First-principles data

Calculations on Ca4Au2O9 [P-3c1, no. 165] with DFT (r2SCAN) yield a density of 5.65 g/cm³, an energy above competing phases of 185 meV/atom and a cohesive energy of 4.40 eV/atom. With r2SCAN+rVV10 with HSE06 band edges, we obtain for the hexagonal BN(0001)/AlSb(111)A interface, lattice match 3 a valence offset (film less substrate) of -2.64 eV and a conduction offset (film less substrate) of 1.32 eV.